Simulation summary

HSE06-D3(BJ)//r2SCAN+rVV10 predicts that the etch reaction MnCl2(s) + 2 CO(g) → MnCl2(CO)2(g) of bulk MnCl2 (R-3m) (remark: only r2SCAN+rVV10 has a lab check's verdict; another spin state is close in energy) has an overall reaction energy per atom removed of 1.74 eV.
DFT-PBEsol gives the band of the O-H stretch of OH bonded to Si (2 modes per cell) at the reacting site before the step O-H* + SiMe2(NMe2)2 → O-SiMe(NMe2)2* + CH4 on amorphous SiO₂ surface with 4.1 OH groups per nm² (computational cell 1.5 nm² in area) (remark: not checked against measurements; one small patch, and a learned potential made the glass; rough, from few k-points) an infrared intensity (per cell, summed over both in-plane directions) of 160 km/mol.
RPBE predicts that Zn on Ni's site at the 1/2⟨110⟩ edge dislocation in Ni (Fm-3m) (Burgers vector 1/2⟨110⟩, line along ⟨112⟩, glide plane (111), one defect per 8.7 Å of line) has a distance from Zn to its nearest atom (at the core) of 2.46 Å, a Löwdin charge of Zn (at the core) of 0.88 e, a Hirshfeld moment of Zn (at the core) of 0.05 μB, a distance of its best site from the core's centre of 3.0 Å and an excess Voronoi volume of its best site in the clean core of 6.4 %.
r2SCAN+rVV10//rev-vdW-DF2 predicts that N/θ-CuAl₂(001) adlayer system with atomic N on the Al termination (slab area 1.46 × 10⁻¹⁴ cm² per cell) (remark: not checked against measurements) has a mean formation energy per adsorbate (0.7 per nm², against N2(g)) of -1.61 eV.
DFT-r2SCAN predicts that the CsCl-type IrAl Σ13 (320)[001] symmetric tilt grain boundary (remark: not checked against measurements) has a work of separation of 3.01 J/m².
r2SCAN-D4//ωB97X-D3(BJ) gives gaseous Mo(EtCp)H2⁻ (quintet, anion of: (ethylcyclopentadienyl)dihydridomolybdenum) (remark: the singlet is spin-contaminated, so the true gap may differ much; a ground state's spin is unsure) an electronic energy of the singlet relative to the quintet of 0.39 eV.
PBEsol + Boltzmann transport with a constant mean free path predicts that TiAs2 (Pnnm) (r2SCAN structure, axes c < a < b) (remark: not checked against measurements) has a transverse orbital magnetoresistance Δρ/ρ (averaged over three axes, with field times mean free path at 100 T nm) of 2.7 %, a transverse orbital magnetoresistance Δρ/ρ (averaged over three axes, with field times mean free path at 1000 T nm) of 73 %, a longitudinal orbital magnetoresistance Δρ/ρ (averaged over three axes, with field times mean free path at 100 T nm) of 1.0 % and a longitudinal orbital magnetoresistance Δρ/ρ (averaged over three axes, with field times mean free path at 1000 T nm) of 16 %.
B3LYP-D4/C-PCM gives the first intermediate in the aqueous cleavage of the Si-N bond of Si(NH2)2(OH)-NHSiH3 (a cluster model of silicon nitride) by water (helped by F⁻) (3 further explicit waters, etchant at 1 mol/L, associative path; at this point: adduct) a Si-N distance (bond to the leaving group) of 1.747 Å.
DFT-r2SCAN predicts that polar orthorhombic (Pca21) ZrO2 with Al on 6.25% of the cation sites, Sc on 6.25% of the cation sites and compensating vacancies on 3.12% of the O sites (stress-free, one quasi-random Zr28Al2Sc2O62 cell, single domain, axis 1 the long one and 3 along the polarization as counted from fluorite) (remark: not checked against measurements; the polar phase is strongly distorted; a more distorted form of the stress-free polar phase is lower) has an elastic constant C44 of 68 GPa, an elastic constant C55 of 45 GPa and an elastic constant C66 of 85 GPa.
scalar-relativistic CCSD(T) predicts that a pair of neutral He and Zr atoms in vacuum (lowest state found, head-on (180° c.m. scattering), c.m. energies) (remark: not checked against measurements) has a distance of closest approach (at 1000 eV) of 0.2559 Å and a distance of closest approach (at 3000 eV) of 0.1446 Å.
r2SCAN+rVV10 gives AlN(10-10), with one F on each top Al and one H on each top N, after adsorbing 8.6 HF per nm² (periodic surface cell, 0.93 nm² in area) (remark: a rebuilt layer, which a real surface needn't reach) a highest occupied level of the slab's upper half (relative to vacuum) of -7.44 eV and a lowest unoccupied level of the slab's upper half (relative to vacuum) of -2.17 eV.
HSE06 at r2SCAN's lattice gives a complex of a substitutional O impurity and a substitutional Be impurity (O(C)–Be(C)) in diamond (carbon) (charge state -2, Cs symmetry) a mean distance from O to 2 C neighbours (for the defect's O) of 1.417 Å and a bond length Be-O (at the defect) of 1.590 Å.
transition-state theory with Eckart tunneling on ωB97M-V//ωB97X-D3(BJ) predicts that the gas-phase reaction HfI4 + Si(OH)(NH2)3 → Hf(OSi(NH2)3)I3 + HI (second reactant: a molecular model of a silanol on nitride; surface modeled: silicon nitride) (remark: not checked against measurements; another of the model's groups binds in the highest saddle, which may lie too low; overstated, as the saddle lies below the reactants) has a log10 of the rate constant in cm³ molecule⁻¹ s⁻¹ (100 °C, high-pressure limit) of -9.7, a log10 of the rate constant in cm³ molecule⁻¹ s⁻¹ (200 °C, high-pressure limit) of -10.7, a log10 of the rate constant in cm³ molecule⁻¹ s⁻¹ (300 °C, high-pressure limit) of -11.6 and a log10 of the rate constant in cm³ molecule⁻¹ s⁻¹ (400 °C, high-pressure limit) of -12.3.
RPBE//r2SCAN+rVV10 gives the reaction aniline → NHPh* + H* (by N-H scission) on pristine Cu(110) (1.08 nm² of surface per supercell) (remark: r2SCAN+rVV10 missed its lab check on barriers) an activation barrier (from the adsorbed state) of 1.39 eV and a transition-state energy (relative to the separated reactants) of 1.77 eV.
HSE06 ΔSCF on r2SCAN+rVV10 geometries gives an Al atom (bonded to 4 N; one of 2 alike) of gaseous tris(dimethylamido)aluminium dimer ([Al(NMe2)3]2) (free molecule) (remark: its lab check passed, but lacked some of these elements; its calibration, in a metal, may not carry over) a core-level Al 2p3/2 binding energy (from the vacuum level, calibrated to one measured line) of 78.32 eV.
r2SCAN+rVV10 predicts that an unsupported 5-cation-layer HfO₂ (100) slab cleaved from the centrosymmetric orthorhombic Pbcn phase (clean slab, indexed to a 4.9 × 5.7 × 5.2 Å bulk cell) (remark: not checked against measurements; the k-mesh can miss a band edge) has an electron affinity (from the bulk band edge, mean of both faces) of 2.76 eV.